Pb3Bi2S6 (C2/m): calculated and measured properties

Density. Calculations give 7.1 g/cm³ with r2SCAN+rVV10. Experiment gives 7.08 g/cm³ (xilingolite, directly measured) and 7.07 g/cm³ (xilingolite, monoclinic, natural mineral, calculated from the cell).